1. the gas-phase dissociative electron attachment e⁻ + Rh(acac)(CO) → Rh(acac)⁻ + CO, acac: acetylacetonato: B2GP-PLYP-D3(BJ)//ωB97X-D3(BJ) (remark: not checked against measurements; a ground state's spin is unsure) thermodynamic energy threshold E_thr at 0 K 2.00 eV
2. RuCl2(CO)2⁻ + CO channel of dissociative attachment to RuCl2(CO)3 in the gas phase: ωB97M-V//ωB97X-D3(BJ) (remark: not checked against measurements) thermodynamic energy threshold E_thr at 0 K -2.01 eV
3. the gas-phase dissociative electron attachment e⁻ + IrO2H → Ir(O)H + O⁻: PBE0-D3(BJ)//ωB97X-D3(BJ) (remark: not checked against measurements) thermodynamic energy threshold E_thr at 0 K 4.33 eV
4. dissociative electron ionisation of an isolated ClOF molecule giving neutral ClF, O⁺ and 2 outgoing electrons: CCSD(T)//ωB97X-D3(BJ) (remark: not checked against measurements) thermodynamic energy threshold E_thr at 0 K 15.12 eV
5. gas-phase dissociative electron attachment e⁻ + Ta(NtBu)(NH2) → Ta(NtBu) + NH2⁻: B2GP-PLYP-D3(BJ)//ωB97X-D3(BJ) (remark: not checked against measurements; spin-contaminated) thermodynamic energy threshold E_thr at 0 K 3.38 eV
6. gas-phase dissociative ionization e⁻ + Co(CO)2(NO)(NCMe) → Co(CO)(NO)(NCMe)⁺ + CO + 2 e⁻, NCMe: acetonitrile: PBE0-D3(BJ)//ωB97X-D3(BJ) (remark: not checked against measurements) thermodynamic energy threshold E_thr at 0 K 7.65 eV
7. the gas-phase dissociative electron attachment e⁻ + CH2SH → HSCH⁻ + H, parent molecule: sulfanylmethyl radical: r2SCAN-D4//ωB97X-D3(BJ) (remark: not checked against measurements) thermodynamic energy threshold E_thr at 0 K 3.29 eV
8. reaction GeCl3I(g) + e⁻ → GeCl2I⁺(g) + Cl⁻(g) + e⁻: CCSD(T)//ωB97X-D3(BJ) (remark: not checked against measurements) thermodynamic energy threshold E_thr at 0 K 8.27 eV
9. gas-phase dissociative ionization e⁻ + PtMe3(OH) → PtMe3⁺ + OH + 2 e⁻: r2SCAN-D4//ωB97X-D3(BJ) (remark: not checked against measurements) thermodynamic energy threshold E_thr at 0 K 9.58 eV
10. dissociative electron ionisation of an isolated TiCl3(NCO) molecule giving neutral TiCl2(NCO), Cl⁺ and 2 outgoing electrons: ωB97M-V//ωB97X-D3(BJ) (remark: not checked against measurements) thermodynamic energy threshold E_thr at 0 K 16.66 eV
11. gas-phase dissociative electron attachment e⁻ + Zr(vinyl)4 → Zr(vinyl)3⁻ (rearranged) + C2H3: r2SCAN-D4//ωB97X-D3(BJ) (remark: not checked against measurements; a ground state's spin is unsure) thermodynamic energy threshold E_thr at 0 K 2.62 eV
12. neutral loss of OAc on electron ionization of gaseous TiCl3(OAc) (products: TiCl3⁺ + OAc + 2 e⁻): B2GP-PLYP-D3(BJ)//ωB97X-D3(BJ) (remark: not checked against measurements) thermodynamic energy threshold E_thr at 0 K 12.97 eV